Simulation summary

Within r2SCAN, Ta2Cr2C3 (C2/m) is found to have a highest magnetic moment on any atom of 1.32 Bohr magnetons, a spontaneous magnetization of 0.00 T, a magnitude of the spin polarisation P at the Fermi energy of 0.00 % and an energy gain of the FM state over the most stable alternative spin configuration of -55 meV per magnetic atom. A neutral Si vacancy in K2Ca2Si2O7 (P-31m) (Si-rich) was studied in r2SCAN, where its E_f equals 13.39 eV. Within r2SCAN, Fe7Ni5 (Cmmm) is found to have an elongation of the crystal's equilibrium form of 1.023, a Wulff shape flatness of 1.02, an area-averaged γ of the equilibrium crystal shape (ECS) of 2.37 J/m2, a formation energy E_f of 5 nm NPs of 0.176 eV atom⁻¹ and a sphericity of the Wulff shape of 0.95. the Pt5S4(001) surface (P2_1/c) was studied in the study of adsorption in BEEF-vdW (on RPBE's structures), where its standard deviation of the oxygen adsorption energy over the BEEF-vdW ensemble equals 0.04 eV, its standard deviation σ_BEEF of the binding energy of adsorbed OOH equals 0.29 eV and its σ_BEEF-vdW(ΔE_ads(O) − ΔE_ads(OOH)) equals 0.29 eV. AgZnGaTe3 (Cm) was studied in r2SCAN+rVV10, averaged at 300 K, where its direction-averaged hole mass equals 0.46 m_0. Within PET-MAD, by classical dynamics at 300 K, HfTa2N (P4/nmm) (temperature: 1600) is found to have a coefficient of linear thermal expansion (CLTE) at 300 K from MD simulations using a universal machine-learning potential of 8.0 ×10⁻⁶ K⁻¹. Within r2SCAN, BaSeF6 (R-3m) is found to have a formation energy per atom of -2.69 eV atom⁻¹. SrGa2Te2Se2 (Cccm) was studied in r2SCAN+rVV10, where its computed E_g equals 1.30 eV. Zr2Ta3Ge4 (Pnma) was studied in r2SCAN, where its net magnetization equals 0.00 μB/atom. The (10-10) surface of Gd2Zn6Ge3 (P-62m) was studied in r2SCAN, where its surface energy equals 1.18 J/m2. CaAl2Si2 (P-3m1) was studied in r2SCAN, where its rigidity modulus equals 46 GPa and its modulus of elasticity equals 112 GPa. Within r2SCAN+rVV10, post-perovskite CaPtO3 is found to have a mass density of 8.32 g/cm³, a formation energy with respect to competing phases of -35 meV/atom and an E_coh of 5.20 eV atom⁻¹. In experiments on YAl (Cmcm), the density is 3.921 g/cm³ (X-ray density). Within r2SCAN, YAl (Cmcm) (spin-paired calculation) is found to have a mass density of 3.76 g/cm³, an E_coh of 4.32 eV atom⁻¹ and a DOS(E_F) of 0.921 per eV per atom. La7Os4C9 (C2/m) was studied in r2SCAN, where its rigidity modulus equals 48 GPa and its modulus of elasticity equals 125 GPa. the MAX-phase V2GaN(10-10) surface was studied in r2SCAN (remark: on (10−10), next to Ga and V), where its H2 dissociated-state energy with the fragments next to each other (r2SCAN meta-GGA) equals -0.50 eV. Within r2SCAN, the Cr2Rh2C(0001) surface (R-3m) is found to have a WF of 4.69 eV. Within r2SCAN+U, the Y3Fe2Ga3O12 garnet(100) surface (remark: may be polar) is found to have a surface energy of 1.58 J/m2. Within r2SCAN+rVV10, the Pb5Bi3(102) surface (Amm2) is found to have a surface energy of 0.46 J/m2. Within r2SCAN, polonium dioxide (Fm-3m) is found to have a bulk elastic modulus of 185 GPa. α-gadolinium metaborate was studied in an estimate of Ce³⁺'s light (r2SCAN+U ΔSCF and a learned potential's force constants, scaled to measurement), where its estimated photon energy of 5d → 4f emission from trivalent cerium equals 4.28 eV. 1T-titanium diselenide was studied in r2SCAN+rVV10, where its exfoliation energy per unit area equals 21.77 meV/Å^2. Within G0W0 with spin-orbit coupling, AgCd2AlTe4 (I-42m) is found to have a computed E_g of 1.81 eV. YNi4Ge2 (P4_2/mnm) was studied in r2SCAN, at 300 K with vibrations, where its r2SCAN volume at 300 K including vibrational effects equals 14.09 Å3/atom. Within r2SCAN, ReCu63 (Fm-3m) is found to have a bulk elastic modulus of 165 GPa.